When Y$_{3}$Zn$_{11}$ (C2/m) is calculated with BLYP, the density of states within about 0.4 eV of the Fermi level is 0.476 states/eV per atom. When Co substituting for Ni (site 1 of 2) in CsNiF3 (R3m) (1 in 6) is calculated with AM05, the net spin moment of the cell is 5 μB and the largest spin moment on one atom is 2.640 μB. We ran HSE06 hybrid DFT on IrBiS (Pca2$_{1}$) and found that its computed widest gap near the Fermi level is 1.278 eV and its computed gap between filled and empty levels is 1.278 eV. When Y$_{2}$IrSi$_{2}$ (C2/m) is calculated with vdW-DF-cx, the density of states within about 0.2 eV of the Fermi level is 0.644 states/eV per atom. When Pb substituting for Si (site 3 of 4) in SnSi7Ge8 (P-4m2) (1 in 14) is calculated with HSEsol+SOC, the computed widest gap near the Fermi level is 0.470 eV and the computed gap between filled and empty levels is 0.470 eV. We ran r2SCAN meta-GGA on antimony replacing silicon (Sb$_{\mathrm{Si}}$) in Mn$_{5}$Si$_{3}$ (P6$_{3}$/mcm) (8.33% Sb) and found that its spin polarisation near the Fermi level is -24.74 % and its largest spin moment on one atom is 3.473 μB. When lead replacing gallium (Pb$_{\mathrm{Ga}}$) (5-fold site) in La$_{2}$Pt$_{4}$NiGa$_{3}$ (C222) (1 in 9) is calculated with HSE12, the density of states within about 0.4 eV of the Fermi level is 0.355 states/eV per atom. When the (010) facet of La$_{2}$NiSn$_{4}$ (Amm2) (9.0 Å film) is calculated with DFT (PBEsol), the surface energy is 1.1 J/m². When a film, in (100) orientation, of Na$_{4}$InBr$_{5}$ (about 14 Å thick ({310} on the underlying cubic axes)) is calculated with r2SCAN meta-GGA, the electron affinity is 1.7 eV. We ran DFT (PBEsol) on a neutral Ti vacancy in TiTa2Fe3 (P4/mmm) (24-atom cell, from the pure elements) and found that its defect formation energy is 3.3 eV. When LiInSi$_{2}$O$_{6}$ pyroxene is calculated with SevenNet-l3i5 (machine-learned potential), the energy of formation is -2.4 eV per atom. When the (110) facet of ZrRuFeSn (F$\bar{4}$3m) (11.1 Å film) is calculated with r2SCAN meta-GGA (remark: doubtful), the computed band gap is 0.0 eV.